When monoclinic strontium hafnium oxide (Sr2Hf3O8) (C2/m) is calculated with r²SCAN, the magnetic moment per atom is 0.00 Bohr magnetons per atom.

We ran r²SCAN on tetragonal intermetallic Fe2Co3Al (P4/mmm) and found that its magnetic moment per atom is 1.68 Bohr magnetons per atom.

We ran r2SCAN+rVV10 on cubic intermetallic TaZn3 (Pm-3m) and found that its magnetic moment per atom is 0.00 Bohr magnetons per atom.

When rhombohedral Ba2Pb2Ti3GeO12 (R3m) is calculated with r2SCANh, the magnetic moment per atom is 0.00 Bohr magnetons per atom.

When BaZn(CO3)F2 (P63/m) is calculated with HSE, the magnetic moment per atom is 0.00 Bohr magnetons per atom.

When tetragonal manganese aluminum oxide (MnAl2O4) (P4_122) is calculated with r2SCAN+U, the magnetic moment per atom is 0.00 Bohr magnetons per atom.

We ran r²SCAN on PtIr2TeSe5 (Pnma) and found that its magnetic moment per atom is 0.00 Bohr magnetons per atom.

When tetragonal NbSiAs (P4/nmm) is calculated with r²SCAN, the magnetic moment per atom is 0.00 Bohr magnetons per atom.

We ran r²SCAN on NiIrO4 (P2/c) and found that its magnetic moment per atom is 0.14 Bohr magnetons per atom.

We ran r²SCAN on orthorhombic Cs2KCuSiTe4 (P2_12_12_1) and found that its magnetic moment per atom is 0.00 Bohr magnetons per atom.

We ran rev-vdW-DF2 on SrO2 (Pna21) and found that its magnetic moment per atom is 0.00 Bohr magnetons per atom.

When trigonal sodium holmium telluride (NaHo2Te3) (P3m1) is calculated with r²SCAN (remark: 4f moments left out), the magnetic moment per atom is 0.00 Bohr magnetons per atom.

We ran r2SCAN+U on monoclinic calcium vanadium oxide (CaV2O4) (P2/c) and found that its magnetic moment per atom is 0.00 Bohr magnetons per atom.

We ran r²SCAN on tetragonal niobium vanadium oxide (NbVO4) (I4_1md) and found that its magnetic moment per atom is 0.33 Bohr magnetons per atom.

When orthorhombic K2AsP (P2_12_12_1) is calculated with r2SCAN+rVV10, the magnetic moment per atom is 0.00 Bohr magnetons per atom.

We ran GGA-PBEsol on cubic intermetallic Ca8Pd (Fm-3m) and found that its magnetic moment per atom is 0.00 Bohr magnetons per atom.

When Li2Ti3O6 (Fddd) is calculated with r²SCAN (remark: the magnetic order is undecided), the magnetic moment per atom is 0.16 Bohr magnetons per atom.

We ran HSEsol on monoclinic KScSiS4 (C2/m) and found that its magnetic moment per atom is 0.00 Bohr magnetons per atom.

We ran r²SCAN on cubic lithium copper aluminum silicide (Li8Cu3AlSi4) (P-43m) and found that its magnetic moment per atom is 0.00 Bohr magnetons per atom.

We ran r2SCAN+rVV10 on Cu2Ge3As2Te2 (Cmc21) and found that its magnetic moment per atom is 0.00 Bohr magnetons per atom.

We ran r2SCAN+rVV10 on tetragonal In4GeTe5 (I4/m) and found that its magnetic moment per atom is 0.00 Bohr magnetons per atom.

When trigonal intermetallic GaAl (P-3m1) is calculated with r²SCAN, the magnetic moment per atom is 0.00 Bohr magnetons per atom.

We ran r²SCAN on MgMo5O8 (P21/c) and found that its magnetic moment per atom is 0.00 Bohr magnetons per atom.

When MoGe2 (P6222) is calculated with r²SCAN, the magnetic moment per atom is 0.00 Bohr magnetons per atom.